First-principles data

Compound  Space group  Functional  PBEsol high-frequency dielectric constant
Ba4 Ge1 O4 Si1  Pmn21  PBEsol, on the structure from r2SCAN  8.74
KAuH2  I4/mcm  PBEsol, on the structure from r2SCAN+rVV10  6.02